Simulation summary

According to r2SCAN on HSE06 geometries, the S_Si-Te_Si associate in diamond cubic silicon (No. 227) (charge +1, spin 1/2, about Cs symmetry) (remark: probably depends on the cell's size; sensitive to the k-mesh) has a net spin on all the S atoms of 0.03 electrons, a net spin on all the Si atoms of 0.96 electrons and a net spin on all the Te atoms of 0.01 electrons.